Computed values

Formula, Space group, System, Theory, "Length of each of the 3 shortest Mo–C contacts, counting neighbors of Mo and of its unrelaxed position [Å]", k_stretch(Mo–C) for the 3 nearest C neighbouring Mo or its starting site [eV/Å²], d(Mo–C) for the 4th closest C atom among the neighbours of Mo and of its initial site [Å], Longitudinal spring constant between molybdenum and its 4th nearest carbon atom among the neighbors of its relaxed and initial positions [eV/Å²]
C, "Fd-3m, no. 227", "Mo_C defect, charge state +2, Mo relaxed off-center", r2SCAN meta-GGA, 1.81, 34.9, 2.11, 9.9